Ti3Si2 in P4/mbm
functional: DFT (r2SCAN)
ħω_p (r²SCAN): 3.47 eV
r2SCAN resistivity of a square wire of width 8 nm at 300 K: 29.8 μΩ-cm
electrical resistivity due to phonon scattering at 77 K, calculated with Ziman's formula and the r2SCAN functional: 2.66 μΩ-cm
Drude relaxation time at 300 K: 13.0 fs
r2SCAN phonon-limited TCR at 300 K: 0.409 % per K
ratio of the largest to the smallest principal resistivity calculated with r2SCAN: 1.90

Y3As2Te in P-3m1
functional: DFT (r2SCAN)
ħω_p (r²SCAN): 3.41 eV
r2SCAN resistivity of a square wire of width 8 nm at 300 K: 41.7 μΩ-cm
electrical resistivity due to phonon scattering at 77 K, calculated with Ziman's formula and the r2SCAN functional: 2.96 μΩ-cm
Drude relaxation time at 300 K (r2SCAN): 21.2 fs
r2SCAN phonon-limited TCR at 300 K: 0.363 % per K
ratio of the largest to the smallest principal resistivity calculated with r2SCAN: 2.97

Zr2InC MAX phase
functional: DFT (r2SCAN)
ħω_p (r²SCAN): 3.84 eV
r2SCAN resistivity of a square wire of width 8 nm at 300 K: 22.0 μΩ-cm
electrical resistivity due to phonon scattering at 77 K, calculated with Ziman's formula and the r2SCAN functional: 2.12 μΩ-cm
Drude relaxation time at 300 K (r2SCAN): 21.3 fs
r2SCAN phonon-limited TCR at 300 K: 0.392 % per K
ratio of the largest to the smallest principal resistivity calculated with r2SCAN: 5.57

Zr4GaC2 in No. 63
functional: DFT (r2SCAN)
ħω_p (r²SCAN): 3.40 eV
r2SCAN resistivity of a square wire of width 8 nm at 300 K: 33.2 μΩ-cm
electrical resistivity due to phonon scattering at 77 K, calculated with Ziman's formula and the r2SCAN functional: 4.31 μΩ-cm
Drude relaxation time at 300 K (r2SCAN): 11.2 fs
r2SCAN phonon-limited TCR at 300 K: 0.410 % per K
ratio of the largest to the smallest principal resistivity calculated with r2SCAN: 2.73

PrRe2Si2 in No. 74
functional: DFT (r2SCAN)
ħω_p (r²SCAN): 2.60 eV
r2SCAN resistivity of a square wire of width 8 nm at 300 K: 48.0 μΩ-cm
electrical resistivity due to phonon scattering at 77 K, calculated with Ziman's formula and the r2SCAN functional: 5.82 μΩ-cm
Drude relaxation time at 300 K (r2SCAN): 17.5 fs
temperature coefficient of the phonon-limited resistivity at 300 K: 0.376 % per K
ratio of the largest to the smallest principal resistivity calculated with r2SCAN: 6.63

Ba2Rh2Sn in C2/c
functional: the bands' velocities (r²SCAN, with PBEsol's spin-orbit correction)
ħω_p (r²SCAN): 2.44 eV

Y3As2Se in Immm
functional: DFT (r2SCAN)
ħω_p (r²SCAN): 4.26 eV
r2SCAN resistivity of a square wire of width 8 nm at 300 K: 32.9 μΩ-cm
electrical resistivity due to phonon scattering at 77 K, calculated with Ziman's formula and the r2SCAN functional: 2.40 μΩ-cm
Drude relaxation time at 300 K (r2SCAN): 15.9 fs
r2SCAN phonon-limited TCR at 300 K: 0.365 % per K
ratio of the largest to the smallest principal resistivity calculated with r2SCAN: 1.07

Ti2NbSnN in Cmcm
functional: DFT (r2SCAN)
ħω_p (r²SCAN): 3.45 eV
r2SCAN resistivity of a square wire of width 8 nm at 300 K: 54.5 μΩ-cm
electrical resistivity due to phonon scattering at 77 K, calculated with Ziman's formula and the r2SCAN functional: 6.61 μΩ-cm
Drude relaxation time at 300 K (r2SCAN): 8.1 fs
r2SCAN phonon-limited TCR at 300 K: 0.386 % per K
ratio of the resistivity along the least conductive direction to that along the most conductive: 1.50

V4BC2 in Cmcm
functional: DFT (r2SCAN)
ħω_p (r²SCAN): 2.65 eV
r2SCAN resistivity of a square wire of width 8 nm at 300 K: 64.0 μΩ-cm
electrical resistivity due to phonon scattering at 77 K, calculated with Ziman's formula and the r2SCAN functional: 6.76 μΩ-cm
Drude relaxation time at 300 K: 10.9 fs
r2SCAN phonon-limited TCR at 300 K: 0.423 % per K
ratio of the largest to the smallest principal resistivity calculated with r2SCAN: 1.53

Ho4BBr5 in No. 12
functional: DFT (r2SCAN)
ħω_p (r²SCAN): 2.17 eV
r2SCAN resistivity of a square wire of width 8 nm at 300 K: 52.0 μΩ-cm
resistivity due to phonon scattering at 77 K, calculated with Ziman's formula: 19.91 μΩ-cm
Drude relaxation time at 300 K (r2SCAN): 10.6 fs
r2SCAN phonon-limited TCR at 300 K: 0.359 % per K
ratio of the largest to the smallest principal resistivity calculated with r2SCAN: 14.38

La5Th3Sb8 in No. 166
functional: DFT (r2SCAN)
ħω_p (r²SCAN): 3.50 eV
r2SCAN resistivity of a square wire of width 8 nm at 300 K: 58.3 μΩ-cm
electrical resistivity due to phonon scattering at 77 K, calculated with Ziman's formula and the r2SCAN functional: 4.39 μΩ-cm
Drude relaxation time at 300 K (r2SCAN): 17.4 fs
r2SCAN phonon-limited TCR at 300 K: 0.348 % per K
ratio of the resistivity along the least conductive direction to that along the most conductive: 1.02

HfZr4O in No. 15
functional: DFT (r2SCAN)
ħω_p (r²SCAN): 2.16 eV
r2SCAN resistivity of a square wire of width 8 nm at 300 K: 113.4 μΩ-cm
electrical resistivity due to phonon scattering at 77 K, calculated with Ziman's formula and the r2SCAN functional: 16.40 μΩ-cm
Drude relaxation time at 300 K (r2SCAN): 10.8 fs
r2SCAN phonon-limited TCR at 300 K: 0.361 % per K
ratio of the largest to the smallest principal resistivity calculated with r2SCAN: 2.04

Zr2CuGe2 in No. 12
functional: DFT (r2SCAN)
ħω_p (r²SCAN): 3.23 eV
r2SCAN resistivity of a square wire of width 8 nm at 300 K: 55.1 μΩ-cm
electrical resistivity due to phonon scattering at 77 K, calculated with Ziman's formula and the r2SCAN functional: 6.04 μΩ-cm
Drude relaxation time at 300 K (r2SCAN): 11.5 fs
r2SCAN phonon-limited TCR at 300 K: 0.365 % per K
ratio of the resistivity along the least conductive direction to that along the most conductive: 1.91

HfZrO in No. 14
functional: DFT (r2SCAN)
ħω_p (r²SCAN): 2.59 eV
r2SCAN resistivity of a square wire of width 8 nm at 300 K: 48.5 μΩ-cm
electrical resistivity due to phonon scattering at 77 K, calculated with Ziman's formula and the r2SCAN functional: 5.68 μΩ-cm
Drude relaxation time at 300 K (r2SCAN): 17.2 fs
r2SCAN phonon-limited TCR at 300 K: 0.383 % per K
ratio of the largest to the smallest principal resistivity calculated with r2SCAN: 1.87

HfTi2N in No. 65
functional: the bands' velocities (r²SCAN, with PBEsol's spin-orbit correction)
ħω_p (r²SCAN): 3.55 eV

PtPb2 in No. 140
functional: the bands' velocities (r²SCAN, with PBEsol's spin-orbit correction)
ħω_p (r²SCAN): 4.51 eV

Li2IrGa in F-43m
functional: the bands' velocities (r²SCAN, with PBEsol's spin-orbit correction)
ħω_p (r²SCAN): 6.27 eV

Ta2N (ditantalum nitride) in No. 164
functional: DFT (r2SCAN)
ħω_p (r²SCAN): 6.33 eV
r2SCAN resistivity of a square wire of width 8 nm at 300 K: 21.4 μΩ-cm
electrical resistivity due to phonon scattering at 77 K, calculated with Ziman's formula and the r2SCAN functional: 2.67 μΩ-cm
Drude relaxation time at 300 K (r2SCAN): 6.8 fs
r2SCAN phonon-limited TCR at 300 K: 0.391 % per K
ratio of the resistivity along the least conductive direction to that along the most conductive: 1.76

Ni3PdSi4 in P21/m
functional: DFT (r2SCAN)
ħω_p (r²SCAN): 5.05 eV
r2SCAN resistivity of a square wire of width 8 nm at 300 K: 19.3 μΩ-cm
electrical resistivity due to phonon scattering at 77 K, calculated with Ziman's formula and the r2SCAN functional: 1.86 μΩ-cm
Drude relaxation time at 300 K (r2SCAN): 13.6 fs
temperature coefficient of the phonon-limited resistivity at 300 K: 0.380 % per K
ratio of the largest to the smallest principal resistivity calculated with r2SCAN: 1.33

Y5Sn4 in No. 64
functional: DFT (r2SCAN)
ħω_p (r²SCAN): 2.38 eV
r2SCAN resistivity of a square wire of width 8 nm at 300 K: 65.1 μΩ-cm
electrical resistivity due to phonon scattering at 77 K, calculated with Ziman's formula and the r2SCAN functional: 11.12 μΩ-cm
Drude relaxation time at 300 K (r2SCAN): 14.3 fs
r2SCAN phonon-limited TCR at 300 K: 0.351 % per K
ratio of the resistivity along the least conductive direction to that along the most conductive: 4.30

Mg2Cd5In5 in No. 12
functional: DFT (r2SCAN)
ħω_p (r²SCAN): 8.22 eV
r2SCAN resistivity of a square wire of width 8 nm at 300 K: 24.0 μΩ-cm
electrical resistivity due to phonon scattering at 77 K, calculated with Ziman's formula and the r2SCAN functional: 2.82 μΩ-cm
Drude relaxation time at 300 K (r2SCAN): 5.8 fs
r2SCAN phonon-limited TCR at 300 K: 0.340 % per K
ratio of the resistivity along the least conductive direction to that along the most conductive: 1.14

Ag2CuSbTe4 in No. 121
functional: the bands' velocities (r²SCAN, with PBEsol's spin-orbit correction)
ħω_p (r²SCAN): 1.52 eV

Y3Pd2 in No. 148
functional: DFT (r2SCAN)
ħω_p (r²SCAN): 1.89 eV
r2SCAN resistivity of a square wire of width 8 nm at 300 K: 213.7 μΩ-cm
electrical resistivity due to phonon scattering at 77 K, calculated with Ziman's formula and the r2SCAN functional: 51.06 μΩ-cm
Drude relaxation time at 300 K (r2SCAN): 5.8 fs
r2SCAN phonon-limited TCR at 300 K: 0.342 % per K
ratio of the largest to the smallest principal resistivity calculated with r2SCAN: 1.39

La3Ta2N6 in No. 139
functional: DFT (r2SCAN)
ħω_p (r²SCAN): 2.83 eV
r2SCAN resistivity of a square wire of width 8 nm at 300 K: 49.6 μΩ-cm
electrical resistivity due to phonon scattering at 77 K, calculated with Ziman's formula and the r2SCAN functional: 5.67 μΩ-cm
Drude relaxation time at 300 K (r2SCAN): 11.9 fs
r2SCAN phonon-limited TCR at 300 K: 0.423 % per K
ratio of the resistivity along the least conductive direction to that along the most conductive: 111.27